Crystal & Symmetry & Case & Functional & Remark & Result \\
\hline
ordered Rb0.5K0.5AuS & Amm2 & point defect As_{S} (6-fold site), 1 out of 8 & PBEsol+SOC & - & total magnetic moment per cell 0.992 μ_B; max. atomic spin moment m_s 0.250 μ_B; magnitude of the largest atomic orbital magnetic moment 0.029 μ_B \\
MgCr2Te4 & Fd-3m & neutral Cr vacancy, 28-atom cell & r2SCANh & doubtful: the moment doesn't fit the electron count, so bands are partly filled on this k-mesh & computed HOMO-LUMO energy gap ΔE_HL 0.000 eV; total magnetic moment per cell 18.5 μ_B; max. atomic spin moment m_s 3.451 μ_B \\
MoIr4Cu3Al4 & C2 & neutral point defect Vac_{Ir} (next to 5 Al, 4 Cu, 2 Ir and 1 Mo), 36-atom supercell, elemental reference states & hybrid DFT (HSE06) & doubtful: it includes the strain energy of another functional's geometry & defect formation enthalpy ΔH_f 2.73 eV \\
B7N4P3 & Cm & isolated sheet, N = 2 layers & rVV10 & doubtful & ionisation energy 4.50 eV \\
Pt3Ag5 & R-3m & - & vdW-DF2 & - & D(E) averaged from about 0.4 eV below to about 0.4 eV above E_F 0.409 states/eV per atom \\
PdTeSe & P21/m & neutral Se interstitial, 48-atom cell & MS1 & - & D(E) averaged from about 0.4 eV below to about 0.4 eV above E_F 0.454 states/eV per atom \\
B3AlNAs3 & Amm2 & - & GFN1-xTB (tight binding) & - & v_t (polycrystal) 4.392 km s⁻¹; elastic-constant Debye temperature T_D 619.9 K \\
vacancy-ordered double perovskite Cs2SnBr6 (111) surface & Fm-3m & 12.5-Å-thick slab & DFT (r2SCAN) & - & surface energy per unit area 0.08 J m-2 \\
ordered Ba0.5Ca0.5O (010) surface & Pnma & 5.5-Å-thick slab & r2SCAN+rVV10 & - & EA 0.97 eV \\
Pt3Ni5 & C2/m & point defect Au_{Ni} (next to 9 Ni and 3 Pt), 1 out of 15 & DFT (PBEsol) & - & D(E) averaged from about 0.4 eV below to about 0.4 eV above E_F 1.476 states/eV per atom; spin polarization near the Fermi level -49.77 %; total magnetic moment per cell 11.93 μ_B; max. atomic spin moment m_s 0.777 μ_B \\
RbAuBr4 & P21/c & (001) surface, 4.4 Å film & DFT (r2SCAN) & - & surface energy per unit area 0.10 J m-2 \\
MgCoZn12 (100) surface & C2/m & 10.4-Å-thick slab & HISS & - & E_vac − E_F 4.16 eV \\
RaCrS2 (100) surface & P4/nmm & 9.2-Å-thick slab & hybrid DFT (HSE06) & - & ionisation energy 3.67 eV \\
NbMoS2Se2 & Imm2 & - & r2SCAN+rVV10 & - & unit-cell parameter a 3.322 angstrom; lattice constant b 25.37 angstrom; unit cell dimension c 5.751 angstrom \\
Nb3Ir & Pm-3n & Zn substituting for Ir, 1 in 8 & DFT (PBEsol) & - & D(E) averaged from about 0.4 eV below to about 0.4 eV above E_F 0.799 states/eV per atom \\
Sc3Zr5N8 & R-3m & point defect C_{N} (next to 3 Sc and 3 Zr), 1 out of 16 & r2SCAN+rVV10 & - & D(E) averaged from about 0.4 eV below to about 0.4 eV above E_F 0.246 states/eV per atom \\
MgCd2STe2 (010) surface & Imm2 & 19.9-Å-thick slab & TM & - & EA 4.04 eV \\
Ti4VGa5 & P4/mmm & (110) surface, 3.9 Å film & PBEsol+DMFT & - & largest lasting magnetic moment of any d shell in the paramagnetic regime 2.204 μ_B; instantaneous d-shell moment (maximum over sites) 2.792 μ_B; quasi-particle mass in units of the bare band mass 2.152 \\
NaTl2CrCl6 & P-3m1 & - & r2SCAN+SOC & - & computed E_g 2.56 eV \\
Sr3Ag8In3 & C2/m & point defect Zn_{In} (next to 6 Ag and 2 In), 1 out of 6 & DFT (PBEsol) & - & D(E) averaged from about 0.4 eV below to about 0.4 eV above E_F 0.432 states/eV per atom \\
ordered Hg0.4Zn0.6S0.8Se0.2 & I-4m2 & neutral point defect Se_{Hg}, 30-atom supercell, elemental reference states & SOGGA11 & doubtful: it includes the strain energy of another functional's geometry & defect formation enthalpy ΔH_f 2.36 eV \\
CaPdAlGe & R3m & - & DFT (r2SCAN) & - & unit-cell parameter a 4.283 angstrom; unit cell dimension c 15.76 angstrom; density ρ 4.899 g/cm^3; mean NN distance 2.664 angstrom; average distance from Pd to its 6 nearest neighbors 2.583 angstrom \\
rhombohedral LaCuO3 & - & point defect Sb_{Cu}, 1 out of 8 & mBEEF & doubtful: it includes the strain energy of another functional's geometry & ΔE_sub -3.68 eV \\
Hf6Ti6TeS11Se12 & P31m & - & HSEsol & - & computed maximum gap around the Fermi energy 0.424 eV; computed HOMO-LUMO energy gap ΔE_HL 0.424 eV \\
MgIn2 (10-10) surface & P-62m & 14.5-Å-thick slab & DFT (PBEsol) & - & surface energy per unit area 0.59 J m-2 \\
TiAuAl (110) surface & I4mm & 10.4-Å-thick slab & rVV10+SOC & - & E_vac − E_F 4.46 eV \\
Co4Ga3Ge & P4/mmm & - & hybrid DFT (HSE06) & doubtful: it includes the strain energy of another functional's geometry & E_f -0.10 eV/atom \\
TaTi2Sn2Se10 & P3m1 & neutral point defect Vac_{Sn} (site 1 of 2), 45-atom supercell, elemental reference states & r2SCAN+D3(BJ) & - & defect formation enthalpy ΔH_f 4.38 eV \\
Mg4IrPtSi2 & P-6m2 & neutral point defect Vac_{Pt}, periodic cell with 32 atoms & DFT (r2SCAN) & - & mean outward NN displacement Δr around the defect -0.004 angstrom; max. displacement of host atoms 0.032 angstrom \\
ε-FeSi & P213 & Ir substituting for Si, 25% Ir & DFT (r2SCAN) & - & total magnetic moment per cell 8.985 μ_B; max. atomic spin moment m_s 2.360 μ_B \\
K2BaCd2Te4 (010) surface & C2/m & 4.6-Å-thick slab & hybrid DFT (HSE06) & - & computed E_g 2.60 eV \\
PdCuAg6 & Fmmm & - & MS1 & doubtful & D(E) averaged from about 0.4 eV below to about 0.4 eV above E_F 0.321 states/eV per atom \\